First-principles data

With r²SCAN, we obtain for an In atom (neighbours O at 2.08, 2.09, 2.10, 2.11 and 2.23 Å; nearest metal Zn at 3.12 Å; 4.37 Å from the defect) at an O vacancy holding one H (charge 0; as H on metal; the missing O was bonded to 3 In and 1 Ga; nearest metals Ga at 1.9 Å, In at 2.6 Å, In at 2.6 Å, In at 3.2 Å and Ga at 3.2 Å) in InGaZnO4 (amorphous, low density, 5.53 g/cm³) (remark: a learned potential made the glass; this form is never the stable one in HSE06) a s-orbital spin population in the atom's PAW sphere of 0.001 electrons, a p spin population ρp inside the atom's PAW sphere of 0.001 electrons and an on-site d spin population (PAW sphere) of 0.001 electrons.

With LAK on r2SCAN geometries, we obtain for a Ga atom (neighbours O at 1.83, 1.88, 2.03 and 2.20 Å; nearest metal Ga at 2.74 Å; 1.86 Å from the defect) at an O vacancy (charge +1; the missing O was bonded to 3 Ga; nearest metals Ga at 1.6 Å, Ga at 1.9 Å, Ga at 2.1 Å, Zn at 3.2 Å and Ga at 3.2 Å) in amorphous Ga-Zn oxide (Ga:Zn = 2:1) (remark: a learned potential made the glass; this form is never the stable one in HSE06) a s-orbital spin population in the atom's PAW sphere of 0.072 electrons, a p spin population ρp inside the atom's PAW sphere of 0.064 electrons and an on-site d spin population (PAW sphere) of 0.007 electrons.

With r²SCAN, we obtain for an H atom (neighbours Zn at 1.72 Å (which has 4 O), Zn at 1.87 Å (4 O); nearest O at 2.23 and 2.31 Å) with the most spin in its sphere at interstitial H (charge 0; as H on metal; nearest metals Zn at 1.7 Å, Zn at 1.9 Å, Zn at 2.5 Å, Zn at 3.1 Å and Zn at 3.1 Å) in a-InZnO (In:Zn = 1:1) (remark: a learned potential made the glass; the structure isn't a minimum in HSE06; this form is never the stable one in HSE06) a s-orbital spin population in the atom's PAW sphere of 0.204 electrons.

With r²SCAN, we obtain for a Zn atom (neighbours O at 1.89, 1.95 and 1.97 Å; nearest metal Ga at 2.85 Å; 1.75 Å from the defect) at an O vacancy (charge +1; the missing O was bonded to 2 Ga and 1 Zn; nearest metals Zn at 1.8 Å, Ga at 1.8 Å, Ga at 2.9 Å, Ga at 3.2 Å and Ga at 3.2 Å) in In-Ga-Zn oxide (amorphous, 1:2:1 metal atomic ratio) (remark: a learned potential made the glass; this form is never the stable one in HSE06) a s-orbital spin population in the atom's PAW sphere of 0.020 electrons, a p spin population ρp inside the atom's PAW sphere of 0.036 electrons and an on-site d spin population (PAW sphere) of 0.019 electrons.

With r²SCAN, we obtain for an In atom (neighbours O at 2.11, 2.14, 2.16 and 2.21 Å; nearest metal In at 2.90 Å; 2.14 Å from the defect) with the most spin in its sphere at an O vacancy holding one H (charge 0; as H on metal; the missing O was bonded to 2 In and 1 Ga; nearest metals In at 2.0 Å, In at 2.1 Å, In at 3.4 Å, In at 3.5 Å and In at 3.7 Å) in a-InGaO (In:Ga = 3:1) (remark: a learned potential made the glass; this form is never the stable one in HSE06) a s-orbital spin population in the atom's PAW sphere of 0.083 electrons, a p spin population ρp inside the atom's PAW sphere of 0.063 electrons and an on-site d spin population (PAW sphere) of 0.009 electrons.

Calculations on a Zn atom (neighbours O at 1.90, 1.90, 2.09 and 2.13 Å; nearest metal Ga at 2.74 Å; 2.23 Å from the defect) at an O vacancy (charge +1; the missing O was bonded to 1 Ga and 3 Zn; nearest metals Ga at 1.5 Å, Zn at 1.9 Å, Zn at 2.2 Å, Zn at 2.3 Å and Zn at 3.4 Å) in amorphous Ga-Zn oxide (Ga:Zn = 1:5) with HSE06 on r2SCAN geometries (remark: a learned potential made the glass; this form is never the stable one in HSE06) yield a s-orbital spin population in the atom's PAW sphere of -0.002 electrons, a p spin population ρp inside the atom's PAW sphere of 0.001 electrons and an on-site d spin population (PAW sphere) of 0.008 electrons.

With HSE06 on r2SCAN geometries, we obtain for a Zn atom (neighbours O at 1.85, 1.87 and 1.99 Å; nearest metal Zn at 3.08 Å; 4.14 Å from the defect) at an O vacancy (charge +1; the missing O was bonded to 4 Zn; nearest metals Zn at 1.8 Å, Zn at 2.2 Å, Zn at 2.2 Å, Zn at 2.5 Å and Zn at 3.3 Å) in amorphous Ga-Zn oxide (Ga:Zn = 1:2) (remark: a learned potential made the glass; it may ionize in a larger cell; this form is never the stable one in HSE06) a s-orbital spin population in the atom's PAW sphere of 0.004 electrons, a p spin population ρp inside the atom's PAW sphere of 0.002 electrons and an on-site d spin population (PAW sphere) of 0.001 electrons.

Calculations on an H atom (neighbours Ga at 1.55 Å (which has 3 O); nearest O at 2.48 and 2.49 Å) at an O vacancy holding one H (charge 0; as H on metal; the missing O was bonded to 2 Ga and 1 Zn; nearest metals Zn at 1.4 Å, Ga at 1.9 Å, Ga at 2.3 Å, Zn at 3.1 Å and Zn at 3.7 Å) in In-Ga-Zn oxide (amorphous, 1:3:2 metal atomic ratio) with HSE06 on r2SCAN geometries (remark: a learned potential made the glass; this form is never the stable one in HSE06) yield a s-orbital spin population in the atom's PAW sphere of 0.000 electrons.